First-principles data

Ga3Al5O12 (C2/m)
functional: r²SCAN
energy of formation: -2.83 eV/atom

Ta6NbPdS (P4/nmm)
functional: rev-vdW-DF2
energy of formation: -0.30 eV/atom

Ca7AgAl17Se32 (P1)
functional: r²SCAN
energy of formation: -1.29 eV/atom

orthorhombic Mo2C
functional: r²SCAN
energy of formation: -0.13 eV/atom
expt.: formation enthalpy -52.3 kJ/mol (orthorhombic, 298 K)

ordered Cs0.5Li0.5Ni6SbO9 (Cm)
functional: r2SCAN+U
energy of formation: -1.40 eV/atom

Ba5Mg18Ge13 (P-62m)
functional: r²SCAN
energy of formation: -0.49 eV/atom

AgVMoO5(TeO3) (P21/c)
functional: r²SCAN
energy of formation: -1.69 eV/atom

Th13O14Te12 (I4/mmm)
functional: r2SCAN+rVV10
energy of formation: -3.03 eV/atom

MgNb4C2 (P63/mmc)
functional: r²SCAN
energy of formation: -0.43 eV/atom

MgZnPN3 (Cc)
functional: r2SCAN+rVV10
energy of formation: -0.89 eV/atom

Tb7Cu3Te12 (P1)
functional: r2SCAN+rVV10
energy of formation: -1.34 eV/atom

AgAu2TaTe4 (Pma2)
functional: r2SCAN+rVV10
energy of formation: -0.20 eV/atom

Pd6PtAu2Cd9 (Cmmm)
functional: r²SCAN
energy of formation: -0.39 eV/atom

LaAu7Zn5 (Imm2)
functional: r²SCAN
energy of formation: -0.40 eV/atom

AgCr2As2S4 (R-3m)
functional: r²SCAN
energy of formation: -0.60 eV/atom

GaSe2 (P-1)
functional: r2SCAN+rVV10
energy of formation: -0.49 eV/atom

Er5Pd2Au (P4/ncc)
functional: r²SCAN
energy of formation: -0.76 eV/atom

HfCo2B2 (I4/mmm)
functional: r²SCAN
energy of formation: -0.63 eV/atom

NaCrP (P4/nmm)
functional: r2SCAN+rVV10
energy of formation: -0.48 eV/atom

YScSb (P4/nmm)
functional: r²SCAN
energy of formation: -1.01 eV/atom

VPd7Al12 (P3m1), no spin
functional: r²SCAN
energy of formation: -0.65 eV/atom

Pd3Al5 (R-3m)
functional: r²SCAN
energy of formation: -0.72 eV/atom

TiAl2Ge (I-4m2)
functional: LDA
energy of formation: -0.41 eV/atom

AgPt3F16 (P-1)
functional: r²SCAN
energy of formation: -1.38 eV/atom

Cs2Pb2O3 (Cmcm)
functional: HSE06
energy of formation: -1.20 eV/atom

Ta4Nb4NiBeSi2 (P4/nbm)
functional: r²SCAN
energy of formation: -0.47 eV/atom

CsNi12CuZn9As2 (P4/mmm)
functional: PBEsol
energy of formation: -0.27 eV/atom

Ba2Sr2BiNi8V7O32 (P1)
functional: r2SCAN+U
energy of formation: -2.18 eV/atom

CeScSb2 (Fd-3m)
functional: r²SCAN
energy of formation: -1.24 eV/atom

LaUS2 (R-3m)
functional: r²SCAN
energy of formation: -2.07 eV/atom

ZrTiN2S (P63mc)
functional: HSE06
energy of formation: -1.66 eV/atom

CsCe24O48 (C2/m)
functional: r²SCAN
energy of formation: -3.65 eV/atom